Computed values

Within rev-vdW-DF2, the cyclic adsorbate cyclo[C(CH₂CH₃)CH₂CH₂CHCH] on a Co(0001) slab is found to have a shortest C–Co bond length between adsorbate and surface of 2.01 Å and a maximum C–C bond distance in the adsorbate of 1.54 Å.